Computed values

Si: silicon with 2 B added and 1 Si removed, structure 88dee1 | PBEsol | E − E$_{start}$ 0.03 eV